- Mg2SnSiO6 (R3), -3% uniaxial strain along [0001]: GGA-PBEsol electron effective mass 0.38 m_e
- TiCl4 (P2/c, no. 13): r²SCAN (remark: doubtful) electron effective mass 4.13 m_e